Ge3Si5 (space group Cmm2), uniaxial strain ∥ [010]: -1.6% by Tersoff (force field) → lowest optical-branch frequency at the BZ center (negative for an imaginary mode) 170.1 cm-1
Au2NiIn (space group Pmmm) by DFT-PBEsol → lowest optical-branch frequency at the BZ center (negative for an imaginary mode) 59.76 cm-1
Cu3NiSb3As5 (space group Pm) by PET-OMat-S (machine-learned potential) → lowest optical-branch frequency at the BZ center (negative for an imaginary mode) 41.75 cm-1
hcp cadmium, uniaxial strain ∥ [11-20]: +2.25% by DFT-PBE → lowest optical-branch frequency at the BZ center (negative for an imaginary mode) 25.74 cm-1
Zr6GaSn (space group P-6m2) by PET-OMat-S (machine-learned potential) → lowest optical-branch frequency at the BZ center (negative for an imaginary mode) 87.97 cm-1
LiSrLaNb3O9 (space group P3m1) by SevenNet-0 (machine-learned potential) → lowest optical-branch frequency at the BZ center (negative for an imaginary mode) -133.5 cm-1
TiS2, sheet by PET-OMat-S (machine-learned potential) → lowest optical-branch frequency at the BZ center (negative for an imaginary mode) 54.46 cm-1
SnSi3Ge4 (space group Pmm2) by DFT-r2SCAN → lowest optical-branch frequency at the BZ center (negative for an imaginary mode) 67.29 cm-1
PZO (space group P4mm), (001) biaxial strain, ε = +1.5% by DFT-PBEsol → lowest optical-branch frequency at the BZ center (negative for an imaginary mode) -69.11 cm-1
Sn5C3 (space group P-43m) by DFT-PBE → lowest optical-branch frequency at the BZ center (negative for an imaginary mode) 69.63 cm-1
Ga2AlAs3 (space group P3m1), (10-10) biaxial strain, ε = -0.8% by PET-OMAD-S (machine-learned potential) → lowest optical-branch frequency at the BZ center (negative for an imaginary mode) 51.35 cm-1
SbFeO3 (space group R3c) by MACE-MPA-0 (machine-learned potential) → lowest optical-branch frequency at the BZ center (negative for an imaginary mode) 40.77 cm-1
rock-salt LiCl (space group Fm-3m), +1.5% biaxial strain in the (110) plane by DFT-PBEsol → lowest optical-branch frequency at the BZ center (negative for an imaginary mode) 175.5 cm-1, orientationally averaged electronic relative permittivity εr,∞ 3.052, n_avg (long-wavelength limit, mean over directions) 1.747 [measured: unstrained LiCl (Fm-3m): electronic permittivity 2.75; unstrained LiCl (NaCl type, Fm-3m): refractive index 1.662 (at 589 nm, 291 K)]
cuprite copper(I) oxide by DFT-PBE → lowest optical-branch frequency at the BZ center (negative for an imaginary mode) 68.81 cm-1
wurtzite aluminum nitride (space group P63mc), (0001) in-plane biaxial strain of -2.4%, no out-of-plane cell relaxation by PBEsol+D3(BJ) → lowest optical-branch frequency at the BZ center (negative for an imaginary mode) 225.0 cm-1
silicon-II, uniaxial strain ∥ [110]: +1.2% by DFT-PBEsol → lowest optical-branch frequency at the BZ center (negative for an imaginary mode) 123.5 cm-1